Task: estimate the PBEsol on HSE06 geometries result for Si on Hf's site next to interstitial H in HfSiO4 in I41/amd (charge 0, spin 1/2, about C1 symmetry) (remark: this charge is never the stable one).
Answer: total spin population on the H atoms 0.10 electrons, total spin population on the Hf atoms 0.01 electrons, total spin population on the O atoms 0.35 electrons and total spin population on the Si atoms 0.55 electrons

Q: What does DD-PBE0 on HSE06 geometries give for a vacancy of O next to interstitial H in hexagonal La2O3 in P-3m1 (charge -3, spin 1, on the O site with 4 La at a mean 2.39 Å, about C3v symmetry) (remark: not fully relaxed)?
A: The total spin population on the H atoms is 0.04 electrons, the total spin population on the La atoms is 1.13 electrons and the total spin population on the O atoms is 0.83 electrons.

Task: estimate the PBEsol on HSE06 geometries result for a hydrogen–yttrium defect pair (H<sub>i</sub>–Y<sub>Hf</sub>) in ferroelectric orthorhombic HfO<sub>2</sub> (q = -1, S = 1/2, approximately C1 symmetry) (remark: this charge is never the stable one; the electron may be partly the host's own).
Answer: total spin population on the H atoms 0.43 electrons, total spin population on the Hf atoms 0.12 electrons, total spin population on the O atoms 0.46 electrons and total spin population on the Y atoms 0.00 electrons